| formula | symmetry | case | method | remark | DOS within ~0.2 eV of EF [states/eV per atom] |
|---|---|---|---|---|---|
| tetragonal strontium palladium arsenide Sr2Pd4As3 | I-4m2 | - | HSE06 | doubtful | 0.327 |
| rhombohedral Co-Au-Sn compound CoAuSn4 (11-20) | R-3m | thickness t = 13.4 Å | PBEsol | - | 0.485 |
| Ru2PtNiAl4 | P4/mmm | (110) surface, 10.6 Å film | r2SCAN | doubtful | 0.424 |
| tetragonal niobium nickel arsenide Nb4NiAs (101) | P4/mcc | thickness t = 5.8 Å | HSE06 | - | 0.727 |
| tetragonal Ni6SiS2 | I4mm | - | r²SCAN+rVV10 | - | 0.564 |
| tetragonal Nb-V-Mo compound NbV2Mo (110) | P4/mmm | thickness t = 6.5 Å | HSE12 | - | 0.848 |
| tetragonal Mg-La-Al compound Mg4La5Al (110) | P4/mmm | thickness t = 5.5 Å | BEEF-vdW | - | 1.628 |
| Ti4MoN4 | I4/m | (100) surface, 13.2 Å film | HSE06 | - | 0.346 |
| Heusler ScCu2Ga (110) | - | thickness t = 8.6 Å | HISS | - | 0.345 |
| tetragonal Sr-Sc-Zn compound SrSc4Zn5 (101) | P4/mmm | thickness t = 10.0 Å | r2SCAN | - | 0.934 |
| orthorhombic Mg-Rh compound Mg2Rh | Cmcm | - | LDA | - | 0.286 |
| tetragonal Cu2PSe4 (101) | I-42m | thickness t = 14.5 Å | HSE06 | - | 0.631 |
| monoclinic lanthanum gallium antimonide La4GaSb (100) | C2/c | thickness t = 4.1 Å | HSE06 | - | 1.224 |
| tetragonal copper silicide Cu8Si (110) | I4/mmm | thickness t = 16.0 Å | PBEsol | - | 0.324 |
| Pt2Cu | P63/mmc | (0001) surface, 13.2 Å film | PBEsol | doubtful | 1.074 |
| monoclinic tantalum molybdenum vanadium carbide Ta4MoVC6 (100) | C2/m | thickness t = 9.3 Å | r2SCAN | doubtful | 0.320 |